Crystal & Symmetry & System & Functional & Remark & Result \\
\hline
MnFeCo4Ni4 & Pmm2 & - & HISS & doubtful: the cell isn't fully relaxed & density of states within about 0.4 eV of the Fermi energy 0.289 states/eV per atom; spin polarization near EF -28.10 %; maximum local spin moment 4.221 μB \\
AmOCl & P4/nmm & Li_i (q = 0) defect, supercell size: 24 atoms & GGA-PBEsol & doubtful & density of states within about 0.4 eV of the Fermi energy 1.314 states/eV per atom; spin polarization near EF 100 % \\
CaB2NbO6 & R-3 & neutral Li interstitial, 40-atom cell & OFR2 & - & density of states within about 0.4 eV of the Fermi energy 0.645 states/eV per atom \\
Ba2GaBi5 & I4mm & V_Ga (q = 0) defect, supercell size: 32 atoms & DFT-LDA & - & density of states within about 0.4 eV of the Fermi energy 0.532 states/eV per atom \\
Hf3Se4Te2 & P3m1 & - & TM & - & density of states within about 0.4 eV of the Fermi energy 0.181 states/eV per atom \\
Zr2TiNbN4 & P4mm & Cl_N defect (next to 4 Nb, 1 Ti and 1 Zr), substitution level 1/16 & r²SCAN & - & density of states within about 0.4 eV of the Fermi energy 0.407 states/eV per atom \\
Hf3NbCN2 & Imm2 & neutral Nb vacancy, 35-atom cell & r²SCAN+SOC & - & density of states within about 0.4 eV of the Fermi energy 0.441 states/eV per atom \\
Sc3CoAg2 & Cmmm & - & HSE & - & density of states within about 0.4 eV of the Fermi energy 0.550 states/eV per atom \\
HfZr5Cu10 & I4/mmm & - & BLYP & - & density of states within about 0.4 eV of the Fermi energy 0.644 states/eV per atom \\
LaAu4AgGa2 & R-3m & neutral Ga-on-Ag antisite, 32-atom cell & r²SCAN & - & density of states within about 0.4 eV of the Fermi energy 0.349 states/eV per atom \\
Ca2Ir4Ga3Al & P-4m2 & - & HSEsol & - & density of states within about 0.4 eV of the Fermi energy 0.296 states/eV per atom \\
WAlO4 & Cmmm & - & WC & - & density of states within about 0.4 eV of the Fermi energy 0.203 states/eV per atom \\
ScNiAl & P31m & - & r²SCAN+SOC & - & density of states within about 0.4 eV of the Fermi energy 0.674 states/eV per atom \\
Ir3InAl2 & P4/mmm & neutral Ir vacancy (8-fold site), 24-atom cell & BLYP & - & density of states within about 0.4 eV of the Fermi energy 0.281 states/eV per atom \\
La4Rh3 & I-43d & La_i (q = 0) defect, supercell size: 28 atoms & r²SCAN & doubtful: the average over energy may be far from the value at the Fermi level itself, and can even change the other way & density of states within about 0.4 eV of the Fermi energy 0.687 states/eV per atom \\
CaTi2O4 & Cmcm & Pd substituting for Ti, 1 in 12 & r²SCAN & - & density of states within about 0.4 eV of the Fermi energy 0.373 states/eV per atom \\
ZrTa5Mo6 & C2/m & Zr_Mo (q = 0) defect (14-fold site), supercell size: 24 atoms & r²SCAN & - & density of states within about 0.4 eV of the Fermi energy 0.895 states/eV per atom \\
MnFe8Pt3 & Cmmm & neutral Pt vacancy (next to 10 Fe and 2 Mn), 24-atom cell & r²SCAN & not the ground state & density of states within about 0.4 eV of the Fermi energy 0.731 states/eV per atom; spin polarization near EF -65.33 %; total magnetic moment per cell 57.95 μB; maximum local spin moment 3.798 μB \\
MoPt3 & Pmmm & - & r²SCAN+rVV10+SOC & - & density of states within about 0.4 eV of the Fermi energy 0.763 states/eV per atom \\
TaCo3 & P6_3/mmc & Ni_Co defect, substitution level 1/18 & DFT-LDA & doubtful: the average over energy may be far from the value at the Fermi level itself, and can even change the other way & density of states within about 0.4 eV of the Fermi energy 1.132 states/eV per atom \\
Co6Pd & P-3m1 & Pt substituting for Co (site 2 of 6), 8.33% Pt & HSE & - & density of states within about 0.4 eV of the Fermi energy 0.259 states/eV per atom; spin polarization near EF -12.88 %; total magnetic moment per cell 23.48 μB; maximum local spin moment 2.352 μB \\
UNi4Zn & F-43m & Cu_Ni defect, substitution level 1/16 & HSE & - & density of states within about 0.4 eV of the Fermi energy 0.663 states/eV per atom \\
TiCuSn4 & P4/mcc & - & r²SCAN & - & density of states within about 0.4 eV of the Fermi energy 0.601 states/eV per atom; arithmetic mean of the Voigt and Reuss shear moduli 26.61 GPa; polycrystalline Young's modulus (Hill) 71.88 GPa; single-crystal elastic constant C11 134.3 GPa; single-crystal elastic constant C12 57.24 GPa; single-crystal elastic constant C13 51.71 GPa \\
MgNbPd6 & P4/mmm & Sc_Nb defect, substitution level 1/4 & HISS & - & density of states within about 0.4 eV of the Fermi energy 0.302 states/eV per atom \\